| Compound | Symmetry | System | Theory | Remark | Result |
|---|---|---|---|---|---|
| zirconium triselenide (ZrSe3) | P2_1/m, monoclinic | phosphorus atom occupying a selenium lattice site, Wyckoff position 2e (0.04, 0.25, 0.83), at the chemical potential limit most favorable to the defect | r²SCAN+rVV10 with HSE06 band edges | - | energy of formation for net charge +1 with the electron chemical potential at the VBM 1.30 eV; energy of formation for net charge 0 with the electron chemical potential at the VBM 1.25 eV; energy of formation for net charge -1 with the electron chemical potential at the VBM 1.69 eV |
| AgAlTeSe | I2_12_12_1, orthorhombic | silicon atom occupying an aluminum lattice site, growth conditions most conducive to defect formation | r²SCAN+rVV10 with HSE06 band edges | - | energy of formation for net charge +1 with the electron chemical potential at the VBM -0.40 eV; energy of formation for net charge 0 with the electron chemical potential at the VBM 1.42 eV; energy of formation for net charge -1 with the electron chemical potential at the VBM 3.02 eV |
| ferroelectric SBT | - | vacant oxygen site, 4a site (0, 0.21, 0.48), most favorable growth conditions for the defect | r²SCAN with HSE06 band edges | further charges may be stable | energy of formation for net charge +2 with the electron chemical potential at the VBM -3.76 eV; energy of formation for net charge +1 with the electron chemical potential at the VBM -0.01 eV; energy of formation for net charge 0 with the electron chemical potential at the VBM 3.74 eV |
| CoAs2 | P21/c | C on As's site, site 4e at 0.16 0.13 0.83, in the growth that favours it most | r²SCAN with HSE06 band edges | - | energy of formation for net charge 0 with the electron chemical potential at the VBM 3.59 eV; energy of formation for net charge -1 with the electron chemical potential at the VBM 3.60 eV |